Computed values

With DFT (r2SCAN), we obtain for Ba₃HfSe₅ (space group #15) a density of 5.72 g cm⁻³, a decomposition energy ΔEd (compound minus competing phases) of 62 meV per atom and an E_coh per atom of 4.87 eV/atom.
Calculations on HfZn₂ (space group #194) with DFT (r2SCAN) yield a density of 10.34 g cm⁻³, an E_coh per atom of 3.39 eV/atom and a total DOS at the Fermi energy of 0.217 per eV per atom.